First-principles data

Within DFT-r2SCAN, rhombohedral Sn₄Ca (space group R3̄m, no. 166) is found to have a formation energy from the elements of -0.26 eV/atom.
trigonal Sn₃AlInN₄ (space group P3m1, no. 156) was studied in r²SCAN+rVV10, where its mass density equals 6.19 g cm⁻³, its decomposition energy ΔEd (compound minus competing phases) equals 233 meV/atom, its E_coh equals 4.18 eV/atom and its electronic density of states at the Fermi level N(EF) equals 0.21 per eV per atom.
HgNi2O3 (space group R-3m) was studied in r²SCAN+U, where its cell volume per atom equals 11.5 Å^3/atom.
triclinic VNbO₄F₂ (space group P1̄, no. 2) (without spin polarization) was studied in r²SCAN+rVV10, where its mass density equals 4.23 g cm⁻³ and its E_coh equals 5.96 eV/atom.